Simulation summary

hybrid DFT (HSE06) gives a Tc atom occupying an Al lattice site (Tc_Al) in wurtzite AlN (P6_3mc, No. 186) (charge +1, spin 1/2, about Cs symmetry, nucleus: Al with 4 N at 1.87 to 1.92 Å, 2.97 Å from the atom with the most spin, mean of 2 alike) (remark: the isotropic part lacks core polarization) a ²⁷Al Fermi contact coupling A_iso of 6.65 MHz and a ²⁷Al anisotropic hyperfine constant b (A∥ = a + 2b) of 0.89 MHz.
optB88-vdW//rev-vdW-DF2 gives the formation of CH3CHCH* and H* from adsorbed CH3CHCH2 on (010)-oriented ScSi with Sc/Si surface termination (Miller indices for c < a < b) (remark: the same calculation in rev-vdW-DF2 missed its lab check) a barrier height from the adsorbed reactant to the transition state of 0.83 eV and an apparent activation energy relative to the gas-phase reactant of -0.04 eV.
r²SCAN-D4/SMD//B3LYP-D4 gives aqueous-phase Sc–N bond scission by HF + H3O⁺ in the ScN model cluster ScCl2(H2O)-NHSc(OH)2(H2O) (with 3 extra waters treated explicitly, 1 mol L⁻¹ preassembled etchant, metal first coordinates the incoming group) (remark: this method missed its lab check; the change with temperature is unreliable; a structure keeps a stray imaginary mode; rough, as its top isn't a saddle; the metal has fewer neighbors than in many solids, so may react far more easily than its film; the metal may hold too few waters; ωB97M-V's barriers on metals are below measured ones; forms with a further bridge, which can be much lower, were left out) a log10 of the Eyring rate constant per bond (s⁻¹) at 80 °C and 1 M preassociated etchant of 3.7.
PBEsol ΔSCF on r²SCAN+rVV10 geometries gives a surface Ta atom (bonded to 5 N, and to Cl of the adsorbate; 0.7 Å below the adsorbate-free surface's top heavy atom; one of 2 alike) beside intact adsorbed TaCl5 on clean, distorted cubic TaN(100) surface (areal coverage of 0.65 per square nanometer) (remark: its lab check passed, but had no case like this; the thin slab distorts; the surface is metastable, as it has a lower form; the slab is probably too thin, so it may be 0.4 eV off; its calibration, in a metal, may not carry over) a Ta 4f7/2 core-level binding energy relative to EF (calibrated against one experimental peak) of 23.91 eV.